Simulation summary

With DFT-r2SCAN, we obtain for rhombohedral V3 W1 Zr2 (No. 166) a cell volume per atom of 17.1 Å3/atom.
Calculations on rhombohedral Bi1 Hf2 P1 (No. 160) with DFT-r2SCAN yield a cell volume per atom of 21.3 Å3/atom.
Calculations on KSr2UO5 (Immm) with r2SCAN+U yield a cell volume per atom of 17.9 Å3/atom.
With DFT-r2SCAN, we obtain for monoclinic Au1 Ba6 Ga2 N1 (No. 14) a cell volume per atom of 38.1 Å3/atom.
Calculations on monoclinic Cs1 P1 S4 Sr1 (No. 11) with r2SCAN+rVV10 yield a cell volume per atom of 27.7 Å3/atom.
Calculations on monoclinic Rb3 Si1 Te3 (No. 12) with r2SCAN+rVV10 yield a cell volume per atom of 40.1 Å3/atom.
Calculations on monoclinic Pt2 Rh1 Sc8 (No. 12) with DFT-r2SCAN yield a cell volume per atom of 20.6 Å3/atom.
With r2SCAN+rVV10, we obtain for tetragonal Cd1 Pu1 Sb2 (No. 129) a cell volume per atom of 25.7 Å3/atom.
With DFT-r2SCAN, we obtain for orthorhombic Nb1 Pt4 V1 (No. 47) a cell volume per atom of 15.2 Å3/atom.
With DFT-r2SCAN, we obtain for monoclinic O6 Re2 Sc1 (No. 14) a cell volume per atom of 11.1 Å3/atom.
With DFT-r2SCAN, we obtain for rhombohedral Ga6 Mg1 Zn12 (No. 148) a cell volume per atom of 15.6 Å3/atom.
With DFT-r2SCAN, we obtain for MgNi3Al9 (C2/m) a cell volume per atom of 14.5 Å3/atom.